Computed values

FrClF3 (space group I4/mmm) by r²SCAN => calculated direct gap Eg^dir 3.45 eV, calculated energy gap including spin-orbit interaction 3.42 eV, calculated smallest direct gap including spin–orbit coupling (SOC) 3.42 eV
La2Co15Al2 (space group R-3m) by r²SCAN => Js 1.06 T, spin polarization P at the Fermi energy -47 %
Sr2SnIrO6 (space group P21/c) by r²SCAN => stiffness coefficient c46 -1.9 GPa
La2Au7Al12 (space group P-3) by r²SCAN => N_5d(EF) of La in states/(eV·La atom) 0.57, N_4f(EF) of La in states/(eV·La atom) 0.10, N_5d(EF) of Au in states/(eV·Au atom) 0.066, N_3p(EF) of Al in states/(eV·Al atom) 0.30
ordered AgGe0.5Si0.5Se2 (space group Pmn21) by r2SCAN+rVV10 => distance to the convex hull 54 meV per atom, crystal binding energy relative to isolated atoms 3.51 eV atom⁻¹, density 5.35 g/cm3
ordered LaSb0.25As0.75 (space group Pmmm) by r2SCAN+rVV10 => calculated E_gap 0.0 eV
Y3Sc2Rh3 (space group Cmcm) by r²SCAN => CIE 1976 lightness 75, CIE a* 3, CIE 1976 b* coordinate 0.00, metric chroma C*ab 3
Mo2FeNi6 (space group C2/m) by r²SCAN => magnetic moment 0.0 μB per atom
Fr2AgGaCl6 (space group Fm-3m) by r2SCAN+rVV10 shifted to the HSE06 gap => direct optical absorption coefficient α at λ = 589 nm 0.00 per μm, η_max of an ideal 0.5 μm thick solar cell (direct transitions only) 5.5 %
DyPtAs (space group P63/mmc) by r²SCAN => number of electrons in occupied 4p states per As atom 3.8, band center ε_4p − EF of occupied As states -3.98 eV
C30H30Gd2N2O16 (space group P-1) by r2SCAN+rVV10 => volume per atom 10 Å³ per atom
Mg2TaPd9 (space group P4/mmm) by r²SCAN => DOS(EF) 0.64 per eV per atom